compound & space group & system & method & remark & surface energy per unit area [J m⁻²] & lab value \\
\hline
(10$\bar{1}$0) δ′-niobium nitride surface & P6$_{3}$/mmc & 5.2 Å thick film & PBEsol & doubtful: it includes the strain energy of another functional's geometry & 2.62 & - \\
indium (In) & R$\bar{3}$m & (10$\bar{1}$1) face, 8.6 Å thick film & PBE & - & 0.28 & In (I4/mmm): mean surface energy = 0.63 J/m² (generally measured just below melting point) \\